Computed values

r²SCAN+rVV10 gives Tl2BiScTe4 (P2/m) a hole mass 11° off the ab-plane normal of 0.20 m₀, a hole effective mass along b of 0.37 m₀ and a mh at 11° to [100] of 0.40 m₀. r²SCAN predicts that PbP6N12H4 (Fmm2) has a hole eff. mass (c direction) of 1.8 m₀, a hole eff. mass (a direction) of 3.0 m₀ and a hole effective mass along b of 8.5 m₀. r²SCAN+rVV10 predicts that C17H16F2O2 (P-1) has a hole mass 19° off the (010) normal of 3.7 m₀, a mh at 6° to [001] of 15 m₀ and a mh at 22° to [100] of 42 m₀. r²SCAN+rVV10 predicts that Rb3Al2P3 (P21/m) has a hole effective mass along b of 0.88 m₀ and a hole eff. mass (c direction) of 1.3 m₀. r²SCAN gives MgGa2S4 (magnesium thiogallate) (P-42m) a hole effective mass in the ab plane of 1.0 m₀ and a hole eff. mass (c direction) of 9.9 m₀. r²SCAN gives Cs4Hg2PbSn (Amm2) a hole effective mass along b of 0.62 m₀, a hole eff. mass (c direction) of 2.1 m₀ and a hole eff. mass (a direction) of 2.3 m₀. r²SCAN+U predicts that SrBi4Fe4TiO15 (Cm) has a hole effective mass at 4° from the normal to the bc plane of 0.88 m₀, a mh at 4° to [001] of 3.9 m₀ and a hole effective mass along b of 11 m₀. r²SCAN+U predicts that CsFePaO5 (cesium iron protactinium oxide) (C2/c) has a hole eff. mass (6° from [10−1]) of 2.0 m₀, a hole effective mass along b of 2.5 m₀ and a hole eff. mass (5° from [101]) of 4.3 m₀.